First-principles data

Within r2SCAN meta-GGA, cubic HfTa3C4 (space group #221) is found to have a volume of 11 Å³ per atom.

chalcopyrite-type ZnSnSb2 (+0.8% uniaxial strain along [001]) was studied in DFT (PBEsol), where its lattice constant a equals 6.260 Å, its lattice constant c equals 12.72 Å, its density equals 5.697 g/cm³, its mean distance to the nearest neighbour equals 2.678 Å, its shortest distance from Zn to its first shell of neighbours equals 2.628 Å and its longest distance from Zn to its first shell of neighbours equals 2.628 Å. In the lab, unstrained ZnSnSb2 (chalcopyrite, I-42d) shows a = 6.273, c = 12.546 Å (298 K) and a density of 5.752 g/cm³ (X-ray).